PET-OMAD-S (machine-learned potential) run on InAlAsBi (R3m), (112̄0) surface plane, 11.2 Å film finished: surface energy σ = 0.45 J m⁻²